crystal & space group & theory & frontier d-band width [eV] & t$_{max}$ (frontier d bands) [eV] & dimensionality of the strong-hopping network & on-site energy spread within the frontier d manifold [eV] \\
\hline
orthorhombic V$_2$MgO$_5$ & #63 & PBEsol & 1.09 & 0.104 & 2 & 0.00 \\